At the r2SCAN+rVV10 level, the reaction Ru(acac)2(CO)2 → RuC12H14O6* (in which its C bonds to the surface's O; Ru(acac)2(CO)2 = bis(acetylacetonato)dicarbonylruthenium) on amorphous TiO₂ surface with an OH density of 4.1 nm⁻² (surface cell area 1.46 nm²) (remark: one patch of a glass that a learned potential made) shows a d_TS(C–O) of the bond formed in the reaction of 1.76 Å and a lower bound on the imaginary frequency of the transition state of 310 cm-1.